We ran PBE+U on CdZn3Ni8O16 (P-4m2) and found that its magnetic moment is 0.29 Bohr magnetons per atom. We ran GW (G0W0@PBEsol) on ScGaN2 (P-4m2) and found that its theoretical energy gap is 2.97 eV.